{"compound": "amorphous indium zinc oxide with an atomic In:Zn ratio of 1:3", "system": "O atom (bonded to 1 In and 3 Zn at 1.95 to 2.11 Å), quenched structure 7, no defects", "method": "DFT-r2SCAN", "remark": "such values missed their lab check; a learned potential made the glass", "NQCC C_Q for ¹⁷O [MHz]": -1.77, "quadrupolar asymmetry parameter ηQ": 0.70}
{"compound": "amorphous gallium zinc oxide with an atomic Ga:Zn ratio of 1:2", "system": "O atom (bonded to 1 Ga and 2 Zn; 3.27 Å from the defect) at an O vacancy holding one H (charge -1; as H on metal; the missing O was bonded to 1 Ga and 2 Zn; nearest metals Zn at 1.4 Å, Ga at 1.6 Å, Zn at 2.3 Å, Zn at 3.2 Å and Zn at 3.3 Å)", "method": "HSE06 on r2SCAN geometries", "remark": "such values missed their lab check; a learned potential made the glass; metals trap two of the electrons, and in HSE06 such forms are almost never as stable as charge +1", "NQCC C_Q for ¹⁷O [MHz]": 3.16}
{"compound": "amorphous gallium zinc oxide with an atomic Ga:Zn ratio of 2:1", "system": "O atom (bonded to 2 Ga and 1 Zn; 2.59 Å from the defect) at an O vacancy with one H 2.5 Å away (charge -1; as H on metal; the missing O was bonded to 2 Ga and 2 Zn; the metals nearest to the vacant site are Zn at 1.6 Å, Ga at 2.1 Å, Ga at 2.2 Å, Zn at 2.4 Å and Ga at 3.6 Å)", "method": "LAK on r2SCAN geometries", "remark": "such values missed their lab check; a learned potential made the glass; metals trap two of the electrons", "NQCC C_Q for ¹⁷O [MHz]": 4.77}
{"compound": "amorphous indium gallium oxide with an atomic In:Ga ratio of 1:2", "system": "O atom (bonded to 2 In and 1 Ga; 3.13 Å from the defect) at an O vacancy (charge +2; the missing O was bonded to 1 In and 2 Ga; nearest metals Ga at 1.8 Å, In at 2.1 Å, Ga at 2.6 Å, Ga at 3.2 Å and In at 3.3 Å)", "method": "DFT-r2SCAN", "remark": "such values missed their lab check; a learned potential made the glass; includes a lasting rearrangement of the glass", "NQCC C_Q for ¹⁷O [MHz]": 5.22, "quadrupolar asymmetry parameter ηQ": 0.54}